crystal  symmetry  functional  E_f [eV per atom]
In2Al2P3As  R3m, no. 160  TM  -0.30